Computed values

Within HSE06, LaRh3O6 [Cmcm] is found to have a calculated least direct gap of 3.39 eV.

Within r²SCAN, BaLa2Mn3Sn3 [P4/nmm] is found to have a volume of 28.0 Å³ per atom.

ReCuAl2 [P4/mmm] was studied in r²SCAN, where its density equals 9.38 g/cm³, its energy above competing phases equals 94 meV/atom, its cohesive energy equals 4.88 eV/atom and its states at Fermi level equals 0.39 per eV per atom.

LiMo2N3 [P6_3/mmc] was studied in a learned potential, on a structure that the potential relaxed and DFT didn't, where its volume by a learned potential, on a structure that it relaxed and DFT didn't equals 9.45 Å³ per atom, its formation energy by a learned potential, on a structure that it relaxed and DFT didn't equals -0.629 eV per atom and its energy above rivals by a learned potential, on a structure that it relaxed and DFT didn't equals -89 meV per atom.

Within r2SCAN+rVV10, NaWO2N [C2/c] is found to have a net magnetic moment of 0.00 μB per atom.

AlB2-type ZrB2 [P6/mmm] was studied in G0W0 from r2SCAN (remark: a lower bound), where its lifetime of holes at 2 eV by G0W0 equals 32.9 fs and its inelastic mean free path of holes at 2 eV by G0W0 equals 20.2 nm.

Within PBEsol, Mg3B5C [P-6m2] is found to have a formation energy of -0.08 eV per atom.

a (100)-oriented Li3Cd surface [Pm-3m] was studied in r²SCAN, where its surface energy equals 0.58 J/m².

Within PBEsol, a (001)-oriented LiAl3Si6 surface [Pmma] is found to have a surface energy of 0.88 J/m².

La4Se4I [I4/m] was studied in r2SCAN+rVV10, where its volume equals 32.0 Å³ per atom.

Within HSE06, KMgAlAs2 [Cccm] is found to have a volume of 25.9 Å³ per atom.

The (110) surface of PdSn2O6 [P42/mnm] was studied in r²SCAN, where its surface energy equals 1.30 J/m².

K2Cd2W2Te4I3Cl3 [R3] was studied in r2SCAN+rVV10, where its volume equals 30.4 Å³ per atom.

Within r²SCAN, Li5Ag2CuMg4Ge4Te16 [P-4] is found to have a formation energy of -0.58 eV per atom.

Within r²SCAN, AgIn4Se5 [I4/m] is found to have a density of 6.68 g/cm³, a cohesive energy of 3.05 eV/atom and a states at Fermi level of 0.265 per eV per atom.

Within r2SCAN with spin-orbit coupling, HgCdTe2 [Cmmm] is found to have an inversion energy by r2SCAN (negative if inverted) of 0.19 eV.